Ca2O7SrZr2 in Cmc21, compare: mixture; PBEsol against the same mixture; ΔE vs. competing-phase mixture (PBEsol) 24 meV atom⁻¹
K3N3O in P4/mbm, compare: mixture; PBEsol against the same mixture; ΔE vs. competing-phase mixture (PBEsol) 18 meV atom⁻¹